Within r2SCAN meta-GGA, tetragonal ZnPt₂Sc in I4/mmm, tetragonal is found to have an a-axis lattice constant of 4.103 Å and a c-axis lattice parameter of 7.427 Å.

In replacing Sr (In_Sr) (6-fold site) in rhombohedral MoSr₄O₆ in R3̄c, rhombohedral (1/16 substitution) was studied in DFT (PBEsol), where its D(E) averaged from about 0.4 eV below to about 0.4 eV above EF equals 0.298 states/eV per atom, its spin polarisation in the vicinity of the Fermi level equals 73.00 %, its total magnetic moment per cell equals 8.998 μB and its largest local magnetic moment (spin contribution) equals 1.292 μB.

a tetragonal NbTiCN(110) slab in I4₁md, tetragonal (t_film = 9.2 Å) was studied in DFT (PBEsol), where its E_surf equals 3.13 J/m2.

a tetragonal AlIr₄(001) slab in I4/m, tetragonal (t_film = 9.6 Å) was studied in optPBE-vdW, where its D(E) averaged from about 0.2 eV below to about 0.2 eV above EF equals 0.998 states/eV per atom.

In replacing Ge (In_Ge) in orthorhombic ZnCu₂GeS₂Te₂ in Fmm2, orthorhombic (1/4 substitution) was studied in r2SCAN meta-GGA, where its a-axis lattice constant equals 7.836 Å, its b-axis length equals 8.136 Å, its c-axis lattice parameter equals 11.50 Å, its average distance from the impurity site to the 4 nearest atoms equals 2.618 Å and its volume change per atom equals 1.229 %.

A neutral Al vacancy (site 2 of 2) in Ga3Al4As7 in Imm2 (28-atom cell, from the pure elements) was studied in r2SCAN meta-GGA, where its E_form equals 4.35 eV.

Within HSE06 hybrid DFT, a tetragonal Co₄Mn(101) slab in I4/m, tetragonal (t_film = 8.7 Å) is found to have a D(E) averaged from about 0.2 eV below to about 0.2 eV above EF of 0.163 states/eV per atom, a spin polarisation in the vicinity of the Fermi level of 42.16 % and a largest local magnetic moment (spin contribution) of 3.927 μB.

Within r2SCAN+D3(BJ), Na replacing Mg (Na_Mg) in geikielite (TiMgO₃) (1/8 substitution) (remark: doubtful: it includes the strain energy of another functional's geometry) is found to have a substitution energy of 4.82 eV.

The (010) surface of AuNi3Sn3 in Cm (6.0 Å film) was studied in EV93, where its computed band gap equals 0.00 eV.

Within HSE06 hybrid DFT, a tetragonal WTiN(110) slab in I4₁md, tetragonal (t_film = 4.5 Å) is found to have a D(E) averaged from about 0.2 eV below to about 0.2 eV above EF of 0.567 states/eV per atom.

monoclinic Cd₂K₂SSe₂ in C2/m, monoclinic was studied in SevenNet-l3i5 (machine-learned potential), where its Debye temperature ΘD from the average sound velocity equals 156.4 K.

a cubic RhSrAs(001) slab in P2₁3, cubic (t_film = 9.7 Å) was studied in r2SCAN meta-GGA, where its E_surf equals 1.05 J/m2.